Calculated properties

Task: estimate the HISS result for a (110)-oriented film of SrCaAuAg (about 8 Å thick, with copper in place of the outermost silver) (remark: doubtful).
Answer: work function 2.59 eV

Q: What does DFT (r2SCAN) give for the (11-20) surface of RuCu in P-6m2 (3.9 Å film)?
A: The work function is 4.40 eV.